HSE06 on r2SCAN+rVV10 geometries run on charge-compensated Gd-doped tetragonal ZrO2 (P42/nmc) with Gd on 6.25% of cation sites and vacancies on 1.56% of O sites, in-plane cell vectors of the polar phase's (001) plane scaled by 0% biaxial strain, own orientation of lowest energy, one special quasi-random Zr30Gd2O63 cell (remark: the same calculation in r2SCAN+rVV10 missed its lab check) finished: energy relative to the polar Pca21 film = 14.6 meV per formula unit
DFT (PBEsol) run on magnesium- and titanium-codoped wurtzite GaN, with 16.7% and 16.7% of cation sites occupied, respectively, fully relaxed, single Ga32Mg8Ti8N48 SQS, single domain (remark: the same calculation in r2SCAN+rVV10 missed its lab check) finished: piezoelectric constant d33 = 6.3 pm/V, piezoelectric constant d31 = -2.7 pm/V, piezoelectric constant d15 = -3.2 pm/V, piezoelectric constant d33,f of a clamped film (along c) = 4.17 pm/V
PBE0-D3(BJ) on r2SCAN+rVV10 geometries run on densified SiO2 glass, reaction Si-O + H2O → Si-OH + H-O of one molecule with one Si-O bond, for cleavage of one 1.62 Å bond selected for a low transition-state energy, where the attacked Si has 4 O neighbors and the departing O has 2 Si neighbors, with an Si–O–Si angle of 138° (remark: barely checked against measurements; the glass is a bond-switching model; probably about 0.2 eV too low, to judge by coupled cluster on molecules) finished: transition-state energy (relative to the free gas and the empty glass) = 0.33 eV, activation barrier (from the molecule's lowest state beside the bond) = 0.78 eV
optB86b-vdW on r2SCAN geometries run on TaN (space group No. 187), point defect Cu_i (remark: not checked against measurements) finished: solution energy (against bulk Cu) = 7.69 eV
harmonic free energies on rev-vdW-DF2 run on NH3/t-MoSi2(112), Si-terminated surface, lateral cell area: 1.24 nm² (remark: not checked against measurements; rough, and ignores reactions) finished: equilibrium coverage (200 °C, under 10 Pa of NH3) = 0.0 per nm², equilibrium coverage (300 °C, under 10 Pa of NH3) = 0.0 per nm², equilibrium coverage (400 °C, under 10 Pa of NH3) = 0.0 per nm²
DFT (r2SCAN) run on regular In–O bond near the interface between amorphous InGaZnO4 and amorphous Al2O3 on top of it, 3.3 Å into the amorphous InGaZnO4 from interface 2, total charge 0, reaction: In-O + HF → In-F + H-O (remark: one path at one site in one model; the start was held apart, and is no minimum; the start is hardly a minimum; the path dips below its start; not checked against measurements) finished: reaction energy (final less initial state) = -0.74 eV
PBE0-D3(BJ)//ωB97X-D3(BJ) run on gas-phase dissociative ionization e⁻ + Ru(Me-amd) → Ru + Me-amd⁺ (rearranged) + 2 e⁻, Me-amd: N,N'-dimethylacetamidinato (remark: not checked against measurements; a ground state's spin is unsure; an atom's spin-orbit lowering may be too small) finished: thermochemical threshold energy at 0 K = 10.87 eV
DFT (r2SCAN) run on the Σ19 (116)[1-10] symmetric tilt grain boundary in diamond-cubic Si (remark: not checked against measurements) finished: work of cleaving the perfect crystal on the boundary's planes = 3.84 J/m²
rev-vdW-DF2 run on HCOOH(a) → COOH(a) + H(a) on the Mo(110) surface with a preadsorbed fluorine density of 7.1 atoms/nm², lateral cell area: 1.12 nm² (remark: the barrier may be too high, as the path starts above the reactants' lowest state; the layer rearranges into a higher form than its reference, and a lower one may exist) finished: C-H distance in the transition state (breaking bond) = 1.44 Å, magnitude of the transition state's imaginary frequency (rigid slab) = 544 cm-1, net Bader charge on the adsorbate in the transition state = -0.82 e, zero-point correction to the forward barrier = -0.14 eV
HSE06 ΔSCF on r2SCAN+rVV10 geometries run on bare α-Al2O3(0001), C atom (bonded to 2 H, C and S) of intact adsorbed EtSH, coverage 0.73 per nm² (remark: its lab check passed, but had no case like this) finished: core-level C 1s binding energy (from the vacuum level of the adsorbate-free surface, calibrated to one measured line) = 291.34 eV
DFT (r2SCAN) run on amorphous InGaZnO4, O atom (bonded to 1 In and 2 Zn; 3.48 Å from the defect) at an O vacancy (charge 0; the missing O was bonded to 2 In and 2 Zn; nearest metals In at 1.7 Å, Zn at 1.8 Å, In at 2.4 Å, Ga at 3.0 Å and Zn at 3.5 Å) (remark: not checked against measurements; a learned potential made the glass; includes a lasting rearrangement of the glass; with the core hole its sign may differ) finished: initial-state O 1s binding-energy shift (relative to its element's mean in the defect-free film) = -0.80 eV, initial-state O 1s binding-energy shift (relative to the same atom without the defect) = -0.10 eV
PBE0-D3(BJ) run on the gas-phase reaction Zr(NCO)(NMe2)3 → Zr(NMe2)3 + NCO (remark: not checked against measurements) finished: bond dissociation enthalpy at 298 K = 518.5 kJ/mol, reaction entropy at 298 K and 1 bar = 164 J/(mol K)
ωB97X-D3(BJ) run on gaseous OsBr2, name: osmium dibromide finished: zero-point energy = 0.040 eV
ωB97M-V//ωB97X-D3(BJ) run on reaction SnFCl⁺(g) → SnF⁺(g) + Cl(g) (remark: not checked against measurements) finished: dissociation energy at 0 K = 0.84 eV
r2SCAN+rVV10 run on initially bare Ge(100), with buckled dimers (p(2×2)), after adsorbing 3.1 O per nm², 1.28 nm² cell (remark: a rebuilt layer, which a real surface needn't reach) finished: mean Bader charge before the modification (lifted surface Ge bonded to 3 O of the added atoms) = 0.03 e, mean Bader charge after the modification (lifted surface Ge bonded to 3 O of the added atoms) = 1.33 e
RPBE//rev-vdW-DF2 run on decomposition of surface-bound SiF3CH3 to surface-bound SiF2CH3 and fluorine adatom on Ir(111) (remark: not checked against measurements) finished: reaction energy (each species adsorbed separately) = 0.99 eV
ωB97M-V//r2SCAN+rVV10 run on bare (-111) surface of monoclinic ZrO2, etch step *Zr + *OH + HBr(g) → *Zr-Br + H2O(g) (HBr turning OH into H2O; once the site has reacted with 1 HBr), A = 1.33 nm² per surface cell (remark: not checked against measurements) finished: activation barrier (from the adsorbed state) = 0.14 eV, transition-state energy (relative to the separated reactants) = -0.31 eV, reverse barrier (from the adsorbed products) = 0.49 eV, overall barrier (largest rise from any state to a later one, desorption included) = 0.47 eV
ωB97M-V//ωB97X-D3(BJ) run on the gas-phase dissociation NbCl4(NHMe)⁺ → NbCl3(NHMe)⁺ + Cl (remark: not checked against measurements; the ion is at best metastable) finished: dissociation energy at 0 K = 1.41 eV
RPBE on r2SCAN geometries run on CuAl2 (space group No. 140), Fe dissolved, rich conditions defined by equilibrium with the elemental solids or by vacancy formation energies falling to zero, other intermetallic or compound phases disregarded (remark: the same calculation in r2SCAN missed its lab check; this route is in doubt) finished: equilibrium activation energy of diffusion by Al vacancies, from its most stable site (Cu-rich) = 2.48 eV, equilibrium activation energy of diffusion by Al vacancies, from its most stable site (Al-rich) = 3.39 eV
RPBE//rev-vdW-DF2 run on CCC* + C* formation from the star isomer of C4* on the (111) surface of rhodium, star-C4: three bare carbon atoms around a fourth (remark: not checked against measurements) finished: reaction energy (each species adsorbed separately) = -0.58 eV
hybrid DFT (HSE06) run on complex of an O vacancy with extra H and F near the SiO2/InGaZnO4 interface (both amorphous, model 2), z = 6.6 Å into amorphous InGaZnO4, with z = 0 at interface 1 (remark: one site in one model; one charge is only metastable; the glass itself may hold the carrier; this method missed its lab check) finished: transition level above valence band of amorphous InGaZnO4 (+2/0) = 2.92 eV
rev-vdW-DF2//r2SCAN+rVV10 run on a-HfO2 (6.7 OH/nm²), reaction O-H* + Hf(MeCp)2Me2 → O-Hf(MeCp)2Me* + CH4 (Hf(MeCp)2Me2 = dimethylbis(methylcyclopentadienyl)hafnium) at a full inhibitor layer of aniline (bound by aniline + OH* → C6H6N* + H2O; 4.2 per nm²), slab cell with a surface area of 1.19 nm² (remark: not checked against measurements; from a constrained structure, not a true saddle; one patch of a glass that a learned potential made) finished: transition-state energy (relative to the separated reactants) = 4.58 eV, shift of the transition-state energy by the inhibitor (inhibited less uninhibited surface, each at its best site) = 4.86 eV
rev-vdW-DF2 run on the reaction Al(CH3CH(CH2)CH3)F* → AlF* + CH3CH(CH2)CH3* on Al/Ni-terminated NiAl(110) (remark: this method puts whole depositions too far uphill) finished: reaction energy (each species adsorbed separately) = 0.74 eV
transition-state theory on r2SCAN+rVV10 run on pristine W(110), reaction [C8H20NSi]* + Hf(NMe2)4 → NMe2* + [C8H20NSi]Hf(NMe2)3* (Hf(NMe2)4 = tetrakis(dimethylamido)hafnium) at a full inhibitor layer of butyl(dimethylamino)dimethylsilane (bound by SiMe2(nBu)(NMe2) → SiC8H20N* + ½ H2; 2.0 per nm²), 1.48 nm² surface unit cell, gas-phase pressure of 10 Pa (remark: not checked against measurements; from a constrained structure, not a true saddle; the final products' energy is unknown; with estimated vibrations) finished: log10 of the net rate per site in s⁻¹, ignoring competing reactions (150 °C) = -29.5, log10 of the net rate per site in s⁻¹, ignoring competing reactions (250 °C) = -25.2, log10 of the net rate per site in s⁻¹, ignoring competing reactions (350 °C) = -22.2